When Al6P4SbAs (space group Pm) is calculated with LAK, the hole effective mass m$_h$* harmonically averaged over directions is 0.334 m₀.

We ran rev-vdW-DF2 on yttrium aluminum nitride (YAlN$_2$) (space group R3m) and found that its hole effective mass m$_h$* harmonically averaged over directions is 2.222 m₀.

When cesium aluminum gallium sulfide (Cs$_2$AlGaS$_4$) (space group C2) (+2.4% biaxial strain in the (001) plane, other dimensions held) is calculated with MS2 (remark: doubtful), the hole effective mass m$_h$* harmonically averaged over directions is 2.718 m₀.

When AlBN2 (space group P-4m2) (-3.6% biaxial strain in the (001) plane, other dimensions held) is calculated with DFT (LDA) (remark: doubtful), the hole effective mass m$_h$* harmonically averaged over directions is 0.846 m₀.